First-principles data

Calculations on orthorhombic Ge2ON2(110) with a cubic GaP(110) overlayer with r2SCAN+rVV10 yield an interfacial work of separation of 1.04 J/m^2, a shortest interfacial contact distance of 1.74 Å and an interface dipole barrier of -0.0131 eV.
Calculations on tetragonal AlGaAs2(112) [zincblende (110)] with a cubic ZnGa2O4(110) overlayer with r2SCAN+rVV10 yield an interfacial work of separation of 1.45 J/m^2, a shortest interfacial contact distance of 1.80 Å and an interface dipole barrier of -0.00225 eV.
Calculations on hexagonal ZnS(0001)A [4H polytype] with a cubic GaP(111)B overlayer with r2SCAN+rVV10 yield an interfacial work of separation of 2.61 J/m^2, a shortest interfacial contact distance of 2.34 Å and an interface dipole barrier of -0.562 eV.
Calculations on cubic GeTe(110) with a cubic GaSb(110) overlayer with r2SCAN+rVV10 yield an interfacial work of separation of 0.808 J/m^2, a shortest interfacial contact distance of 2.74 Å and an interface dipole barrier of -0.0603 eV.